PBEsol gives SnHf<sub>3</sub>O<sub>8</sub> [Immm] (same cell size and shape as Ti<sub>3</sub>SnO<sub>8</sub>) a lowest zone-center optical phonon frequency (negative if imaginary) of -162.0 cm^-1, an average ε<sub>∞</sub> of 4.606 and an orientationally averaged refractive index in the long-wavelength limit of 2.146.

LDA predicts that InGa<sub>2</sub>P<sub>2</sub>Sb [P3m1] has a lowest zone-center optical phonon frequency (negative if imaginary) of 43.76 cm^-1.

LDA predicts that SnCdSeTe [Pmm2] (same cell size and shape as CdZnSeTe) has a lowest zone-center optical phonon frequency (negative if imaginary) of -76.50 cm^-1.

MACE-MPA-0 (machine-learned potential) predicts that SnTaPb<sub>2</sub>O<sub>6</sub> [Fm-3m] has a lowest zone-center optical phonon frequency (negative if imaginary) of -152.0 cm^-1.

SevenNet-l3i5 (machine-learned potential) predicts that NiCoTe<sub>2</sub> [P-3m1] (+1% [0001] uniaxial strain) has a lowest zone-center optical phonon frequency (negative if imaginary) of 13.02 cm^-1.

SevenNet-l3i5 (machine-learned potential) gives WMoCuAl5 [P4/mmm] a lowest zone-center optical phonon frequency (negative if imaginary) of 91.20 cm^-1.

optB88-vdW gives Sn<sub>3</sub>SSe<sub>5</sub> [P3m1] a lowest zone-center optical phonon frequency (negative if imaginary) of 20.86 cm^-1.

MACE-MPA-0 (machine-learned potential) gives TiTaGe<sub>2</sub>Si<sub>2</sub> [F222] a lowest zone-center optical phonon frequency (negative if imaginary) of 119.8 cm^-1.

PET-OMat-S (machine-learned potential) predicts that ZnY<sub>2</sub>P<sub>2</sub>Br<sub>2</sub> [R3m] has a lowest zone-center optical phonon frequency (negative if imaginary) of 31.67 cm^-1.

PET-OMAD-S (machine-learned potential) predicts that CaC2-type strontium dicarbide has a lowest zone-center optical phonon frequency (negative if imaginary) of 186.1 cm^-1.

PET-MAD-S 1.6 (machine-learned potential) predicts that HfZrGeSiO8 [P-1] has a lowest zone-center optical phonon frequency (negative if imaginary) of 80.72 cm^-1.

PET-OMAD-S (machine-learned potential) gives a 2D sheet of ordered Ge<sub>0.5</sub>Sn<sub>0.5</sub>Te<sub>2</sub> a lowest zone-center optical phonon frequency (negative if imaginary) of 30.74 cm^-1.

PBEsol gives titanium monosilicide (TiSi) [Cmmm] (+3% biaxial strain in (001), no Poisson relaxation) a lowest zone-center optical phonon frequency (negative if imaginary) of 129.5 cm^-1.

MACE-MPA-0 (machine-learned potential) predicts that Ti4In2CN [P-3m1] has a lowest zone-center optical phonon frequency (negative if imaginary) of 62.81 cm^-1.

PBEsol predicts that Heusler InCo<sub>2</sub>Fe [Fm-3m] (3 GPa) has a lowest zone-center optical phonon frequency (negative if imaginary) of 186.8 cm^-1.

PET-OMat-S (machine-learned potential) predicts that NiSe [P42/mmc] (+1.5% uniaxial strain along [001]) has a lowest zone-center optical phonon frequency (negative if imaginary) of 125.6 cm^-1.